Simulation summary

DFT (r2SCAN) predicts that the Sn_P defect (site 2 of 2) in trigonal In₃PSb₂ (space group P3m1, #156) (1 in every 6 substituted) has an a-axis length of 4.512 angstrom, a length of lattice vector c of 22.07 angstrom, a mean dopant–neighbour distance over the 4 closest atoms of 2.819 angstrom and a change in average atomic volume of 1.368 %.

DFT (r2SCAN) predicts that Cr substituting for Ni in L12 MnNi3 (space group Pm-3m) (1 in 24) has an a-axis length of 3.559 angstrom, a mean dopant–neighbour distance over the 12 closest atoms of 2.541 angstrom and a change in average atomic volume of 0.934 %.

OFR2 gives the (100) surface of tetragonal SrNi₂Ga₂ (space group P4/nmm, #129) (slab thickness = 8.4 Å) an electronic DOS in a window of about ±0.2 eV centered on the Fermi energy of 0.561 states/eV per atom.

hybrid DFT (HSE06) predicts that the (112̄0) surface of hexagonal Pt₂Zn₄AlSi (space group P6̄m2, #187) (slab thickness = 8.4 Å) has a calculated electronic band gap of 0.00 eV.

r²SCAN+D4 predicts that the v_Cd⁰ defect in monoclinic CdHg₂STe₂ (space group C2, #5) (24 atoms per supercell, pure elements as reference) (remark: doubtful: it includes the strain energy of another functional's geometry) has an energy of formation of 2.69 eV.

r²SCAN+D3(BJ)-ATM predicts that the (010) surface of monoclinic CuGe₂P₃ (space group Cc, #9) (slab thickness = 11.3 Å) has a calculated electronic band gap of 0.00 eV. Measurements on bulk CuGe2P3 (phase not stated) find a band gap of 0.9 eV (298 K).

WC gives the v_Zn⁰ defect (next to 3 S and 1 Se) in monoclinic Mg₂Zn₃S₄Se (space group Cm, #8) (30 atoms per supercell, pure elements as reference) (remark: doubtful: it includes the strain energy of another functional's geometry) an energy of formation of 3.97 eV.

r²SCAN+rVV10 gives the Pt_Al defect (next to 1 C and 3 N) in rhombohedral Al₆C₃N₂ (space group R3̄m, #166) (1 in every 24 substituted) (remark: doubtful: the moment doesn't fit the electron count, so bands are partly filled on this k-mesh) a total spin moment per cell of 2.125 Bohr magnetons and a maximum site-projected spin moment of 0.782 Bohr magnetons.

hybrid DFT (HSE06) gives MgCd4S3Te2 (space group I-4m2) a cell volume per atom of 28.8 Å³/atom.

DFT (r2SCAN) predicts that the Si_P defect (3-fold site) in trigonal Ca₃Cu₂Zn₂P₄ (space group P3̄m1, #164) (1 in every 12 substituted) has a calculated highest occupied to lowest unoccupied eigenvalue gap of 0.000 eV.

DFT (r2SCAN) predicts that NbW3SSe7 (space group Pm) has an electronic DOS in a window of about ±0.4 eV centered on the Fermi energy of 0.331 states/eV per atom.

DFT (r2SCAN) predicts that a (110) film of SrFeN2 (about 9 Å thick (on the ordered crystal's own axes), with As for the outermost N) has an electronic DOS in a window of about ±0.2 eV centered on the Fermi energy of 0.530 states/eV per atom.

PET-OMat-S (machine-learned potential) predicts that monoclinic InAlGa₂As₂P₂ (space group Pm, #6) has a cell volume per atom of 23.5 Å³/atom.

DFT-LDA gives orthorhombic NaNb₃O₈ (space group Ibam, #72) (remark: doubtful: it includes the strain energy of another functional's geometry) a heat of formation of -3.01 eV/atom.

PET-OMAD-S (machine-learned potential) gives the (112̄0) surface of hexagonal V₄InC₂Sb (space group P6̄m2, #187) (slab thickness = 6.1 Å) a γ_surf of 2.11 J/m².

DFT (PBEsol) gives the (110) surface of tetragonal MgZrZn₂ (space group P4/mmm, #123) (slab thickness = 8.7 Å) an electronic DOS in a window of about ±0.2 eV centered on the Fermi energy of 0.672 states/eV per atom.

hybrid DFT (HSE06) gives the Hᵢ⁰ defect in orthorhombic Hf₄BN₂ (space group Cmcm, #63) (42 atoms per supercell, pure elements as reference) (remark: doubtful: it includes the strain energy of another functional's geometry) an energy of formation of -0.66 eV.

HISS gives a sheet of Re2SSe3 (space group P-1) (1 layer) a calculated Eg (direct) of 2.133 eV.

DFT (PBEsol) gives the (001) surface of orthorhombic HfTiAuN (space group Cmcm, #63) (slab thickness = 4.3 Å) an electronic DOS in a window of about ±0.2 eV centered on the Fermi energy of 0.835 states/eV per atom.

optB88-vdW gives tetragonal CaPd₄Ge₂ (space group P4₂/mnm, #136) an electronic DOS in a window of about ±0.4 eV centered on the Fermi energy of 0.455 states/eV per atom.

DFT (PBEsol) predicts that the (112̄0) surface of rhombohedral KAsF₆ (space group R3̄m, #166) (slab thickness = 7.5 Å) has an ionization potential (IP) of 9.59 eV.

DFT-LDA predicts that the (001) surface of monoclinic SnGe (space group P2₁, #4) (15.1 Å film with H-terminated surfaces) has an ionization potential (IP) of 4.78 eV.

DFT (PBEsol) gives Ag substituting for Ni in TaNi (space group P63/mmc) (1 in 18) a substitutional energy of 1.71 eV.

DFT (r2SCAN) gives a neutral K vacancy (site 1 of 2) in RbK2SbBr6 (space group R3) (40-atom cell, from the pure elements) an energy of formation of 4.43 eV.

PBEsol+DMFT predicts that the N_O defect in hexagonal La₄MnOS₆ (space group P6₃mc, #186) (1 in every 4 substituted) (remark: not the ground state) has a maximum long-time d-shell magnetic moment in the paramagnetic phase of 4.683 Bohr magnetons and a largest unscreened (instantaneous) d-shell local moment of 4.720 Bohr magnetons.

rVV10 gives monoclinic ScClI₂ (space group C2/m, #12) (remark: without LO-TO splitting) a top zone-centre optical mode of 291 1/cm.

hybrid DFT (HSE06) predicts that the (101̄0) surface of hexagonal AuGa (space group P6₃/mmc, #194) (slab thickness = 10.0 Å) has a WF of 4.15 eV.

rev-vdW-DF2 gives a 2D form of monoclinic Hf₂ZrSe₆ (space group C2/m, #12) (1L nanosheet) a direction-averaged hole mass mh (harmonic mean) of 0.173 m_e.

DFT (r2SCAN) predicts that the Hg_Zn defect in trigonal Ba₃Au₂Zn₂P₄ (space group P3̄m1, #164) (1 in every 8 substituted) has an electronic DOS in a window of about ±0.4 eV centered on the Fermi energy of 0.141 states/eV per atom.

DFT (r2SCAN) predicts that the Pd_Rh defect in cubic LiScRhSb (space group F4̄3m, #216) (1 in every 8 substituted) has an a-axis length of 6.426 angstrom, a mean dopant–neighbour distance over the 8 closest atoms of 2.808 angstrom and a change in average atomic volume of 0.906 %.

DFT (r2SCAN) predicts that the (101̄0) surface of rhombohedral Sc₄AgIn₂Ga (space group R3̄m, #166) (slab thickness = 5.6 Å) has a WF of 3.69 eV.

DFT (r2SCAN) predicts that the (100) surface of Rb2MgCl2I2 (space group I4/mmm) (12.7 Å film) has an ionization potential (IP) of 5.58 eV.